First-principles data

Compound  System  Theory  Remark  Result
bare Pt(111)  one impact of a neutral 14.3 eV Xe atom, incident at 45° from the normal, on a line that passes 0.70 Å from Pt at the top and 1.57 Å from Pt at the top, slab at 0 K, depths below the host's highest atom, negative above it  r2SCAN molecular dynamics  one trajectory, not a mean  increase in potential energy at t = 1.3 fs -0.07 eV; increase in potential energy at t = 16.5 fs -0.11 eV; increase in potential energy at t = 30.6 fs -0.11 eV; increase in potential energy at t = 44.8 fs 0.02 eV; increase in potential energy at t = 59 fs 0.57 eV; increase in potential energy at t = 73.8 fs 1.99 eV
initially bare TiN(100), then modified (N replaced by O: 8.4 per nm²)  recoil ejection of Ti from the surface, kick along the outward normal to the Ti atom, which has 2 Ti-N and 3 Ti-O bonds to the surface and lies 0.36 Å below the highest atom, 0.71 nm² cell at 0 K, one trajectory after a recoil of 6.922 eV  r2SCAN molecular dynamics  -  increase in potential energy at t = 10.02 fs 0.84 eV; increase in potential energy at t = 21.41 fs 1.98 eV; increase in potential energy at t = 34.43 fs 3.24 eV; increase in potential energy at t = 47.39 fs 4.18 eV; increase in potential energy at t = 67.04 fs 5.05 eV; increase in potential energy at t = 86.69 fs 5.58 eV
Si(111), with one H on each top Si atom  recoil ejection of SiH from the surface, kick along the outward normal to the group SiH as a whole, which has 3 Si-Si bonds to the surface and whose Si lies 1.50 Å below the highest atom, 1.15 nm² cell at 0 K, one trajectory after a recoil of 8.74 eV  r2SCAN molecular dynamics  -  increase in potential energy at t = 7.2 fs 1.02 eV; increase in potential energy at t = 15.06 fs 3.25 eV; increase in potential energy at t = 25.26 fs 5.52 eV; increase in potential energy at t = 37.77 fs 6.70 eV; increase in potential energy at t = 56.36 fs 7.09 eV; increase in potential energy at t = 79.9 fs 7.63 eV
bare Cu(111)  one impact of a neutral 25 eV Ar atom, incident along the normal, aimed at a point 0.1 Å from the highest Cu atom, on a line that passes 0.10 Å from Cu at the top and 1.36 Å from Cu 2.1 Å below the top, slab at 0 K, depths below the host's highest atom, negative above it  r2SCAN molecular dynamics  one trajectory, not a mean  increase in potential energy at t = 1.2 fs -0.03 eV; increase in potential energy at t = 7.1 fs -0.02 eV; increase in potential energy at t = 13 fs 0.15 eV; increase in potential energy at t = 19 fs 1.34 eV; increase in potential energy at t = 25.6 fs 12.70 eV; increase in potential energy at t = 27.1 fs 16.06 eV